Computed values

Ta(cyclo[CCHCHCHCH])Cp adsorbed on N-terminated ε-TaN(10-11) by rev-vdW-DF2 (remark: an adsorbate's ring lies on the surface, and has nearly left its metal) → shortest Ta–N bond length between adsorbate and surface 2.05 Å, nearest-neighbor distance from adsorbate Ta to surface Ta 2.85 Å, shortest C–Ta bond length between adsorbate and surface 2.29 Å, shortest H–Ta bond length between adsorbate and surface 2.20 Å, max. Ta-C bond length (adsorbate) 2.43 Å, longest carbon-carbon bond length in the adsorbate 1.53 Å